First-principles data

When Pd6In2B [Fm-3m] is calculated with r²SCAN, the shear modulus of elasticity is 36.5 GPa, the Young's modulus is 102 GPa, the Poisson's coefficient ν is 0.39, the ρ is 10.7 g/cm^3, the bulk modulus of elasticity is 162 GPa and the universal anisotropic index is 0.04.